Simulation summary

Formula  Space group  Case  Functional  DOS within ~0.2 eV of EF [states/eV per atom]
(110) MoRh surface  P4/mmm  7.7 Å film  DFT (r2SCAN)  1.053